r2SCAN predicts that a Ti-on-Hf substitution (Ti<sub>Hf</sub>) in baddeleyite-type HfO<sub>2</sub> (net spin 0 μB at charge 0 and 1 μB at charge -1) (remark: such energies were too low in their lab check) has a photon energy of vertical emission on electron capture at charge 0, if radiative of 0.37 eV and a vertical electron photoionization energy of the defect in charge state -1 of 2.17 eV.